DFT results

Task: estimate the r²SCAN result for a neutral missing Co atom (v_Co) in TaCo₂LaBa₂O₈ (P4/mmm, No. 123) (28-atom supercell).
Answer: average outward relaxation of the first-neighbor shell around the defect 0.197 angstrom and largest displacement of a host atom 0.291 angstrom